Simulation summary

ordered Zn0.5Hg0.5SnP1.5Sb0.5 (P1) was studied in PET-OMAD-S (machine-learned potential), where its formation energy from the elements equals 0.0 eV/atom.